Simulation summary

PBEsol run on wurtzite Al0.67Sc0.33N with Ca on 4.17% of the cation sites and Hf on 4.17% of the cation sites, stress-free, one quasi-random Al28Sc16Hf2Ca2N48 cell, uniform polarization reversal through the layered hexagonal structure (remark: not checked against measurements) finished: switching barrier = 40.5 meV per formula unit, energy of the reversed state relative to the start, with the dopants left in place = 12.0 meV per formula unit, spontaneous polarization (half the charge switched along c) = 100.6 μC/cm²
ωB97X-D3(BJ) run on the gas-phase protolysis Ru(acac)2(CO)2 + H2O2 → Ru(acac)(OOH)(CO)2 + Hacac, Hacac: acetylacetone (enol), acac: acetylacetonate finished: Ru-O distance (reacting bond in the first reactant) = 2.05 Å, Ru-O Mayer bond order (reacting bond in the first reactant) = 0.96, Hirshfeld charge on the Ru in the first reactant = 0.45 e, H-O distance (reacting bond in the second reactant) = 0.97 Å, H-O Mayer bond order (reacting bond in the second reactant) = 0.98
binary-encounter-Bethe (BEB) theory on G0W0 levels//ωB97X-D3(BJ) run on gaseous TiBr, name: titanium monobromide (remark: not checked against measurements) finished: total electron-impact ionization cross section at 50 eV = 9.67 Å², total electron-impact ionization cross section at 70 eV = 9.65 Å², total electron-impact ionization cross section at 100 eV = 9.03 Å², total electron-impact ionization cross section at 200 eV = 6.88 Å², total electron-impact ionization cross section at 500 eV = 3.95 Å², total electron-impact ionization cross section at 1000 eV = 2.38 Å²
r2SCAN+rVV10 run on amorphous CaMgSi₂O₆ network, reaction Si-O + NH3 → Si-NH2 + H-O of one molecule with one Si-O bond, at one 1.68 Å bond picked as typical, with the attacked Si bonded to 4 O, and the leaving O to 2 Si and 1 Mg at angles of 96° and 126° to the bond (remark: a learned potential made the glass; other bonds change too; rough, as the saddle's unstable mode wasn't resolved; includes a lasting rearrangement of the glass) finished: zero-point correction to the transition-state energy (relative to the free gas and the empty glass) = 0.03 eV
r2SCAN run on amorphous In-Ga-Zn oxide (In:Ga:Zn = 2:3:1), In atom (neighbours O at 2.09, 2.13, 2.16 and 2.45 Å; H at 1.74 Å; nearest metal Zn at 3.29 Å; 1.74 Å from the defect) at interstitial H (charge -1; as H on metal; nearest metals In at 1.7 Å, Zn at 2.7 Å, Zn at 2.9 Å, Ga at 3.3 Å and Ga at 3.8 Å) (remark: not checked against measurements; a learned potential made the glass; usually not the lowest form at this charge; includes a lasting rearrangement of the glass; without the cell's charged background, about 0.2 eV higher per unit of positive charge; with the core hole its sign may differ) finished: initial-state In 1s binding-energy shift (relative to its element's mean in the defect-free film) = -0.09 eV, initial-state In 1s binding-energy shift (relative to the same atom without the defect) = -0.26 eV
transition-state theory on r2SCAN+rVV10 run on single adsorbed nickel atom on (110)-oriented copper strained 1.5% in biaxial tension (remark: not checked against measurements; the adatom is metastable, as it's lower once it enters or rearranges the surface) finished: rate per path of hopping in the second easiest direction (25 °C) = 1.1e-12 s⁻¹, rate per path of hopping in the second easiest direction (100 °C) = 9e-08 s⁻¹, rate per path of hopping in the second easiest direction (250 °C) = 0.038 s⁻¹, rate per path of hopping in the second easiest direction (400 °C) = 50 s⁻¹
B2GP-PLYP-D3(BJ)//ωB97X-D3(BJ) run on gas-phase dissociative electron attachment e⁻ + As(iPr)3 → As(iPr)2⁻ + iPr (remark: not checked against measurements) finished: thermochemical threshold energy at 0 K = 1.51 eV
r2SCAN with half a core hole run on amorphous InGaO_x (In/Ga = 2/1), O atom (neighbours Ga at 1.98 Å (which has 5 O), In at 2.14 Å (5 O), In at 2.18 Å (6 O), In at 2.27 Å (6 O)), defect-free, quenched sample 8, 1 eV broadening, energy scale calibrated to ZnO's measured peak (remark: not checked against measurements; a learned potential made the glass) finished: peak cross-section of the O K-edge absorption (1st of 4 peaks) = 1.11 Mb, peak cross-section of the O K-edge absorption (2nd of 4 peaks) = 0.93 Mb, peak cross-section of the O K-edge absorption (3rd of 4 peaks) = 0.83 Mb, peak cross-section of the O K-edge absorption (4th of 4 peaks) = 0.44 Mb
rev-vdW-DF2//r2SCAN+rVV10 run on (100) HfF₄ with one additional HfF₄ unit, reaction Hf(HCOO)3* + F* + HCOOH(g) → Hf(HCOO)4* + HF(g) at the added Hf atom (originally bonded to 6 F), 1.52 nm² cell (remark: not checked against measurements) finished: reaction energy of the ligand's uptake = 0.39 eV
LAK on r2SCAN geometries run on GaAlAs2 (P-4m2) with Si on 12.5% of the Ga sites (1.4×10²¹ cm⁻³), ordered alloy, periodic array of neutral dopants, at the undoped r2SCAN lattice, no spin-orbit coupling (remark: the same calculation in HSE06 missed its lab check; the sampled k-points may miss some valleys) finished: rise of the absorption edge (undoped host with as many electrons in jellium) = 0.366 eV, optical effective mass (undoped host with as many electrons in jellium) = 0.386 m_e, unscreened plasma energy (undoped host with as many electrons in jellium) = 2.21 eV
harmonic transition-state theory on optB88-vdW//rev-vdW-DF2 run on reaction Ni(iPr-dad)* → Ni* + iPr-dad* on Ni/Si-terminated NiSi(111), iPr-dad: 1,4-diisopropyl-1,4-diazabutadiene (remark: the same calculation in rev-vdW-DF2 missed its lab check on barriers; the saddle has no imaginary mode on a rigid slab) finished: log10 of the forward rate constant in s⁻¹ (200 °C) = 2.5, log10 of the forward rate constant in s⁻¹ (300 °C) = 4.2, log10 of the forward rate constant in s⁻¹ (400 °C) = 5.4
r2SCAN molecular dynamics run on Sb₂Te₃ (diantimony tritelluride), Sb PKA, tetradymite structure, bonded to 6 Te, 140-atom cell at 0 K, at r2SCAN+rVV10's lattice, kicked along [-0.07 1 -0.93 -0.04], 44° from pointing at a bonded neighbour, on a line that passes 2.0 Å from the Sb atom 3.8 Å ahead (remark: not checked against measurements; may depend on what counts as a vacant site) finished: threshold displacement energy (for a Frenkel pair, not necessarily of the struck atom) = 9.52 eV
ωB97M-V//r2SCAN+rVV10 run on HNMe2 adsorbed on GaAs(110), with one OH on each top Ga and one H on each top As, coverage 0.74 per nm², intact (remark: not checked against measurements; the surface is metastable, as it has a lower form; at best metastable, as a reacted form is lower in r2SCAN+rVV10; a bond of the surface opens) finished: adsorption energy (negative if bound) = -1.00 eV
r2SCAN run on amorphous InZnO_x (In/Zn = 1/5), In atom (bonded to 4 O and 1 H; to 5 O without the defect; 1.89 Å from the defect) at an O vacancy with one H 2.6 Å away (charge +1; as H on metal; the missing O was bonded to 1 In and 3 Zn; the metals nearest to the vacant site are Zn at 2.4 Å, Zn at 2.6 Å, Zn at 2.7 Å, In at 2.9 Å and Zn at 3.1 Å) (remark: such values missed their lab check, which had only other elements; a learned potential made the glass; includes a lasting rearrangement of the glass) finished: quadrupole coupling C_Q of ¹¹⁵In = 199 MHz, field-gradient asymmetry η = 0.52
r2SCAN run on ZrSiO₄ (zirconium(IV) silicate) (I4₁/amd), La atom occupying a Zr lattice site adjacent to a N atom occupying an O lattice site (La_Zr–N_O), in its lowest form at each charge (remark: the pair may not be bound; not checked against measurements) finished: lowest principal value of the elastic dipole (positive if it expands the crystal) (charge -2, Fermi level at the valence band top) = 28.4 eV, middle principal value of the elastic dipole (positive if it expands the crystal) (charge -2, Fermi level at the valence band top) = 28.6 eV, highest principal value of the elastic dipole (positive if it expands the crystal) (charge -2, Fermi level at the valence band top) = 35.1 eV
r2SCAN+rVV10//rev-vdW-DF2 run on the reaction Ru(CH3)Cl3* → RuCl3* + CH3* on Al/Ru-terminated RuAl(110) (remark: the same calculation in rev-vdW-DF2 missed its lab check; the slab's lower magnetic state isn't used) finished: activation barrier from the adsorbed reactant = 0.73 eV
rev-vdW-DF2 run on O* + NH* → N* + OH* on Ir(100) finished: N-H distance in the transition state (breaking bond) = 1.24 Å, H-O distance in the transition state (forming bond) = 1.25 Å, magnitude of the transition state's imaginary frequency (rigid slab) = 1136 cm-1, net Bader charge on the adsorbate in the transition state = -1.14 e, zero-point correction to the forward barrier = -0.10 eV
LDA run on polar orthorhombic (Pca21) ZrO2 with Si on 3.12% of the cation sites and Sn on 3.12% of the cation sites, stress-free, one quasi-random Zr30SiSnO64 cell, uniform polarization reversal through the tetragonal structure (remark: the same calculation in r2SCAN+rVV10 missed its lab check; real films switch at far lower fields) finished: intrinsic coercive field from the path's steepest slope (forward) = 9.9 MV/cm, intrinsic coercive field from the path's steepest slope (backward) = 10.2 MV/cm
rev-vdW-DF2 run on clean silicon (100) surface with p(2×2) dimer buckling, band of the skeletal bend at CH bonded to two C and Hf (mixed with the bend of CH bonded to two C and Hf; skeletal bend at Hf bonded to five C, two N and two Si; the higher in wavenumber of 2 such; one mode per cell) at the reacting site after the step HfCp(NMe2)3 → Hf(C5H5)(NMe2)2* + NMe2*, 1.2 nm² cell (remark: the product may have lower forms) finished: harmonic wavenumber = 833 cm-1
PBE0-D3(BJ)/SMD//B3LYP-D4 run on joint HF–H₃PO₄ attack on the Si-O bond of Si(OH)₂F-OH in water, 3 further explicit waters, etchant at 1 mol/L, its parts already together, associative path (remark: this method missed its lab check; in ωB97M-V/SMD it lies below a neighboring minimum, so is no barrier from that side) finished: Gibbs energy of the second transition state relative to the separated reactants (H transfer, 25 °C) = 20.9 kJ/mol
r2SCAN run on amorphous In-Ga-Zn oxide (In:Ga:Zn = 1:3:2), O atom (bonded to 1 In, 1 Ga and 2 Zn; 2.83 Å from the defect) at an O vacancy (charge 0; the missing O was bonded to 2 Ga and 1 Zn; nearest metals Ga at 1.5 Å, Ga at 1.5 Å, Zn at 2.0 Å, Ga at 2.9 Å and Zn at 3.5 Å) (remark: such values missed their lab check; a learned potential made the glass) finished: quadrupole coupling C_Q of ¹⁷O = 4.04 MHz, field-gradient asymmetry η = 0.64
RPBE run on TiAl (titanium monoaluminide) (P4/mmm), L10 structure, in biaxial tension in (001), equal strains in the plane, free along its normal finished: mean in-plane true stress (at 0.8% biaxial strain) = 1.33 GPa, mean in-plane true stress (at 2% biaxial strain) = 3.10 GPa, mean in-plane true stress (at 4% biaxial strain) = 5.29 GPa, mean in-plane true stress (at 6% biaxial strain) = 7.12 GPa
r2SCAN run on θ-aluminum(III) oxide, F atom occupying an O lattice site adjacent to a Mg atom occupying an Al lattice site (F_O–Mg_Al), in its lowest form at each charge (remark: not checked against measurements) finished: lowest principal value of the elastic dipole (positive if it expands the crystal) (charge -2, Fermi level at the valence band top) = 8.0 eV, middle principal value of the elastic dipole (positive if it expands the crystal) (charge -2, Fermi level at the valence band top) = 13.7 eV, highest principal value of the elastic dipole (positive if it expands the crystal) (charge -2, Fermi level at the valence band top) = 19.1 eV
harmonic transition-state theory on optB88-vdW//rev-vdW-DF2 run on reaction Zr(CH3)2Cp2* → Zr(CH2)(CH3)Cp2* + H* on Si-terminated ZrSi2(021) (axes c < a < b) (remark: the same calculation in rev-vdW-DF2 missed its lab check on barriers) finished: log10 of the forward rate constant in s⁻¹ (200 °C) = 6.8, log10 of the forward rate constant in s⁻¹ (300 °C) = 7.8, log10 of the forward rate constant in s⁻¹ (400 °C) = 8.5, log10 of the backward rate constant in s⁻¹ (300 °C, per site at unit coverages) = -1.4, log10 of the reaction probability per collision from the gas (300 °C) = -0.4